Simulation summary

Task: estimate the r2SCAN+rVV10 result for Pt2Se (#11).
Answer: net magnetic moment μ 0.0 μB/atom

Q: What does r2SCAN give for Mn2Ga6P (#18)?
A: The formation energy is -0.2 eV atom⁻¹.